First-principles data

Within DFT (PBE), the (010) surface plane of ordered In0.75Ga0.25Sb (space group Cm, no. 8) (thickness t = 11.6 Å) is found to have an avg. NN distance r_NN of 2.776 angstrom, a slab thickness between the outermost nuclei of 9.985 angstrom and a shortest interatomic distance of 2.675 angstrom.